r²SCAN gives (0001) cleavage through a layer of interstitial H in SiC (P6₃mc) (4H stacking, 1 H per primitive (1×1) surface cell (12.2 per nm²), neutral supercell, separated between atomic planes initially 1.89 Å apart, one half ending in Si and the other in C) (remark: not checked against measurements; may depend on the slab's thickness; the guests by themselves already part the crystal) a rigid ΔW_sep per H atom (doped minus pure crystal) of -3.75 eV. r2SCAN+rVV10 on r2SCAN geometries predicts that (0001) cleavage through a layer of interstitial H in Ru (P6₃/mmc) (Γ_H = 15.79 nm⁻² (1 per primitive 2D cell), cell charge q = 0, cleaved between atomic planes spaced by 2.13 Å) (remark: not checked against measurements) has a rigid ΔW_sep per H atom (doped minus pure crystal) of -0.88 eV, a rigid-block cohesive strength estimated at the separation of maximum traction in r2SCAN of 32.0 GPa and a relative change in cohesive strength vs. the pure crystal (estimated at the r2SCAN peak-stress separation) of -22.1 %.